Computed values

With r²SCAN+rVV10, we obtain for the band of the antisymmetric C-H stretch of CH2 bonded to C and N (the lower in wavenumber of 2 such; one mode per cell) at the reacting site after the step O-H* + Hf(NEtMe)4 → O-Hf(NEtMe)3* + HNEtMe on α-cristobalite SiO2(101) surface with 4.9 single silanol groups per nm² (slab model with a cell area of 1.6 nm²) (remark: not checked against measurements; the product may have lower forms) an infrared intensity (per cell, field normal to the surface) of 7.1 km/mol.
Calculations on the band of the skeletal bend at N bonded to two C, Hf and Si (mixed with the skeletal bend at Si bonded to N and three Si; Hf-N stretch of N bonded to two C, Hf and Si; one mode per cell) at the reacting site after the step Hf(NEtMe)4 → Hf(NEtMe)3* + NEtMe* on clean p(2×2)-reconstructed Si(100) surface with asymmetric dimers (slab model with a cell area of 1.2 nm²) with PBEsol (remark: not checked against measurements; the product may have lower forms) yield an infrared intensity (per cell, field normal to the surface) of 0.1 km/mol.
Calculations on the band of the Ga-O stretch of OH bonded to Ga (mixed with the torsion of OH bonded to Ga; motion of the slab's own bonds; 10 modes per cell) on OH/H2O-terminated GaN(0001) (3:1 ratio, all surface Ga atoms capped) (slab model with a cell area of 1.0 nm²) with PBEsol (remark: not checked against measurements; the slab has an unscreened polarization field; rough, from few k-points) yield an infrared intensity (per cell, summed over both in-plane directions) of 740 km/mol.
Calculations on the band of the Si-Ge stretch of GeH3 bonded to Si (mixed with the motion of the slab's own bonds; one mode per cell) at the reacting site after the step GeH4(g) → GeH3* + H* (at the two atoms of one dimer (bare Si and bare Si)) on clean Si0.25Ge0.75(001)-2×1 (slab model with a cell area of 2.5 nm²) with rev-vdW-DF2 (remark: not checked against measurements; the product may have lower forms) yield an infrared intensity (per cell, field normal to the surface) of 0.1 km/mol.
Calculations on the band of the rock of CH3 bonded to N (mixed with the umbrella of CH3 bonded to Si; the highest in wavenumber of 4 such; one mode per cell) at the reacting site after the step SiMe3(NMe2) → SiMe3* + NMe2* on bare AlN(10-10) (0.9 nm² cell) with rev-vdW-DF2 (remark: not checked against measurements; the product may have lower forms) yield an infrared intensity (per cell, field normal to the surface) of 15 km/mol.
With PBEsol, we obtain for the band of the bend of OH bonded to two Al and Mo (the 3rd highest in wavenumber of 4 such; one mode per cell) at the reacting site after the step O-H* + MoOCl4 → O-MoOCl3* + HCl on hydroxylated α-Al2O3(0001) slab bearing 15.3 bridging OH per square nanometer of surface (slab model with a cell area of 1.4 nm²) (remark: not checked against measurements; the product may have lower forms) an infrared intensity (per cell, field normal to the surface) of 0.0 km/mol.
With PBEsol, we obtain for the band of the O-H stretch of hydrogen-bonded OH bonded to two Zr (3 modes per cell) on hydroxylated m-ZrO2(-111) with 2.3 terminal OH, 2.3 bridging OH and 2.3 adsorbed H2O per nm² (slab model with a cell area of 1.3 nm²) (remark: not checked against measurements) an infrared intensity (per cell, field normal to the surface) of 50 km/mol.
Calculations on the band of the bend of NH bonded to two Si (the lower in wavenumber of 2 such; one mode per cell) at the reacting site before the step N-H* + SiMe2(NMe2)2 → N-SiMe2(NMe2)* + HNMe2 on β-Si3N4(0001) covered with NH2 (6.0 nm⁻²) and NH (6.0 nm⁻²) (slab model with a cell area of 1.5 nm²) with rev-vdW-DF2 (remark: not checked against measurements; less sure, as it couples to atoms that were held) yield an infrared intensity (per cell, field normal to the surface) of 0.0 km/mol.